Calculated properties

## ZrNi2Si2 (I4/mmm), Pd substituting for Zr, 1 in 5
vdW-DF2 results
remark: doubtful: it includes the strain energy of another functional's geometry
substitutional energy: 2.50 eV

## Mn3Co, film with its surfaces parallel to the (0001) planes, ~8 Å thick
HSE06 results
work function Φ: 4.85 eV

## rhombohedral KVS2O8 (R-3), neutral interstitial vanadium, 36-atom host supercell
r²SCAN results
greatest distance moved by any host atom: 0.582 Å

## monoclinic Bi2Sb4SeTe8 (C2/m), 2D slab, 2-layer
rVV10 results
CBM depth below vacuum: 4.72 eV

## trigonal TiSi2C3 (P3m1), neutral Si on the C site (next to 4 Si), 54-atom host supercell, chemical potentials taken from the elemental phases
LDA results
remark: doubtful: it includes the strain energy of another functional's geometry
E_f: 2.00 eV

## Mg2SSe (I-42d), (110) surface, 8.2 Å film
PBEsol+D3 results
remark: doubtful: it includes the strain energy of another functional's geometry
surface energy γ: 0.75 J/m2

## orthorhombic zirconium monogermanide (Cmcm), (010) surface plane, 5.0 Å thick
HSEsol+SOC results
density of states within about 0.2 eV of the Fermi energy: 0.371 states/eV per atom

## tetragonal Mg6LaSc (P4/mmm), neutral missing Mg atom (next to 2 La, 10 Mg and 2 Sc), 32-atom host supercell
r²SCAN results
mean outward displacement of first-shell atoms from the defect site: -0.057 Å
greatest distance moved by any host atom: 0.468 Å

## rhombohedral LiCrSe2 (R-3m)
SevenNet-l3i5 (machine-learned potential) results
lowest optical phonon frequency at Γ (imaginary shown as negative): 116.6 cm-1

## tetragonal HfFe4Ge6 (I-42m), (001) surface plane, 4.3 Å thick
PBEsol+DMFT results
highest long-lived on-site d-electron moment in the paramagnetic (PM) phase: 2.334 Bohr magnetons
largest unscreened (instantaneous) d-shell local moment: 2.692 Bohr magnetons

## A15 Mo3Ge, vanadium incorporated on the Mo sublattice, sublattice concentration 1/24
r2SCAN+SOC results
remark: doubtful: it includes the strain energy of another functional's geometry
substitutional energy: -0.65 eV

## orthorhombic YCo2In (Pmma)
r²SCAN results
remark: doubtful
mean atomic volume: 18.1 A^3/atom